Computed values

[HSE06 hybrid DFT] beta-silicon nitride, H interstitial next to the H interstitial (H_i–H_i), charge -1, spin 1/2, about Cs symmetry, nucleus: N with 3 Si at 1.71 to 1.75 Å, 1.75 Å from the atom with the most spin, mean of 2 alike, the higher in isotropic coupling's size of 2 such (remark: this charge is never the stable one): principal ¹⁴N hyperfine value (smallest in size) = 39.2 MHz, principal ¹⁴N hyperfine value (middle in size) = 39.4 MHz, principal ¹⁴N hyperfine value (largest in size) = 43.4 MHz, core-polarization part of the isotropic ¹⁴N hyperfine coupling = -0.33 MHz